Calculated properties

RPBE//r2SCAN+rVV10 predicts that the reaction Al* + 3 F* + HI(g) → Al vacancy + AlF2I(g) + HF(g) at a top Al atom (originally bonded to 6 F) on α-AlF3(01-12) at the hexacoordinated surface site (1.92 nm² slab cell) (remark: r2SCAN+rVV10 missed its lab check on which materials etch) has a ΔE_rxn per atom removed (overall reaction) of 3.59 eV.
rev-vdW-DF2//r2SCAN+rVV10 predicts that the reaction Ga* + 3 F* + 2 NH3(g) → Ga vacancy + GaF(NH2)2(g) + 2 HF(g) at a top Ga atom (originally bonded to 3 F and 2 O) on fluorinated beta-Ga2O3(010), 11.6 F/nm² (1.37 nm² slab cell) (remark: r2SCAN+rVV10 missed its lab check on which materials etch; the surface is metastable, as it has a lower form) has a ΔE_rxn per atom removed (overall reaction) of 4.66 eV.
RPBE//r2SCAN+rVV10 predicts that the etch reaction MnCl2(s) + iPrOH(g) → MnCl(OiPr)(g) + HCl(g) of crystalline MnCl2 in R-3m (remark: only r2SCAN+rVV10 has a lab check's verdict) has a ΔE_rxn per atom removed (overall reaction) of 1.66 eV.
ωB97M-V//r2SCAN+rVV10 predicts that the etch reaction ScF3(s) + N2H4(g) → ScF3(N2H4)(g) of crystalline ScF3 in Pm-3m (remark: only r2SCAN+rVV10 has a lab check's verdict) has a ΔE_rxn per atom removed (overall reaction) of 2.27 eV.
RPBE//r2SCAN+rVV10 predicts that the reaction Zr* + 4 F* + 4 CH3COOH(g) → Zr vacancy + Zr(CH3COO)4(g) + 4 HF(g) at a top Zr atom (originally bonded to 6 F; already out on the surface, 6.4 Å from its lattice site) on fluorinated monoclinic ZrO2(-111), with 18.0 F per nm² (in a rebuilt form of the surface, 1.33 nm² cell) (remark: r2SCAN+rVV10 missed its lab check on which materials etch; the surface has many rebuilt forms, and lower ones may exist; the surface is metastable, as it has a lower form) has a ΔE_rxn per atom removed (overall reaction) of 2.44 eV.
RPBE//r2SCAN+rVV10 gives the reaction La* + 3 Cl* + 2 H2O(g) → La vacancy + LaCl(OH)2(g) + 2 HCl(g) at a top La atom (originally bonded to 8 Cl) on (10-10)-oriented LaCl3 surface (1.96 nm² slab cell) (remark: r2SCAN+rVV10 missed its lab check on which materials etch) a ΔE_rxn per atom removed (overall reaction) of 3.34 eV.
RPBE//r2SCAN+rVV10 predicts that the etch reaction PbF2(s) + 2 PMe3(g) → PbF2(PMe3)2(g) of bulk PbF2 in Fm-3m (remark: only r2SCAN+rVV10 has a lab check's verdict) has a ΔE_rxn per atom removed (overall reaction) of 0.63 eV.
rev-vdW-DF2//r2SCAN+rVV10 predicts that the reaction Sr* + 2 F* + NH3(g) → Sr vacancy + SrF2(NH3)(g) at a top Sr atom (originally bonded to 7 F) on (111)-oriented SrF2 surface (1.29 nm² slab cell) (remark: not checked against measurements) has a ΔE_rxn per atom removed (overall reaction) of 5.41 eV.